Simulation summary

clean (0001) surface of ruthenium, band of the B-Cl stretch of Cl bonded to B and Ru (mixed with the Ru-B stretch of B bonded to two Cl and three Ru; one mode per cell) at the reacting site after the step BCl3 → BCl2* + Cl*, in-plane cell area of 1.0 nm² by r2SCAN+rVV10 (remark: the product may have lower forms) => portion of the band attributable to the stated motion 41 %
hydroxylated m-HfO2(-111) with 2.3 terminal and 2.3 bridging OH groups per nm², band of the Hf-O stretch of O bonded to two Hf and Ru (mixed with the skeletal bend at Hf bonded to six O; one mode per cell) at the reacting site after the step O-H* + Ru(EtCp)(dmpd) → O-Ru(EtCp)* + Hdmpd (dmpd = 2,4-dimethylpentadienyl), in-plane cell area of 1.3 nm² by r2SCAN+rVV10 (remark: the product may have lower forms; less sure, as it couples to atoms that were held) => portion of the band attributable to the stated motion 34 %
low-cristobalite SiO2(101) (single-silanol coverage: 4.9 nm⁻²), band of the bend of OH bonded to Si (mixed with the C-C stretch of CH3 bonded to C; rock of CH3 bonded to C; 2 modes per cell) at the reacting site after the step O-SiMe3* + AlMe2(OiPr) → O-AlMe(OiPr)* + SiMe4 (earlier: SiMe3(NMe2) binds at O-H and loses NMe2 as HNMe2), in-plane cell area of 1.6 nm² by r2SCAN+rVV10 (remark: the product may have lower forms) => portion of the band attributable to the stated motion 43 %
clean (110) surface of molybdenum, band of the bend of CH bonded to two C and two Mo (mixed with the bend of CH bonded to two C and Mo; C-C stretch of CH bonded to two C and Mo; the 4th highest in wavenumber of 7 such; 2 modes per cell) at the reacting site before the step C5H5* → C5H4* + H* (earlier: Cp is adsorbed alone), in-plane cell area of 1.1 nm² by r2SCAN+rVV10 => portion of the band attributable to the stated motion 51 %
amorphous InGaZnO4 with 6.9 OH per nm², band of the twist of SiH2 bonded to two O (mixed with the bend of OH bonded to two Zn; one mode per cell) at the reacting site after the step O-H* + O-SiH2(NHtBu)* → (O)2SiH2* + tBuNH2 (earlier: SiH2(NHtBu)2 binds at O-H and loses NHtBu as tBuNH2), 1.2 nm² cell by r2SCAN+rVV10 (remark: one small patch, and a learned potential made the glass; the product may have lower forms) => portion of the band attributable to the stated motion 54 %